PBEsol on HSE06 geometries run on baddeleyite-type hafnium(IV) oxide, rhodium-for-hafnium substitution, charge 0, spin 1/2, about C1 symmetry, nucleus: Rh with 6 O at 1.91 to 2.17 Å, part of the defect and with the most spin finished: Voronoi atomic spin population ρ = 0.630 electrons